{"formula": "aqueous [LaF(OH)(H2O)6]⁺", "case": "dodecahedral, singlet", "xc": "B3LYP-D4/C-PCM with 12 explicit outer waters", "mean bond length from La to F [Å]": 2.418, "mean bond length from La to hydroxide [Å]": 2.493, "mean bond length from La to water [Å]": 2.681, "number of hydrogen bonds donated to the outer waters": 12, "number of hydrogen bonds accepted from the outer waters": 7}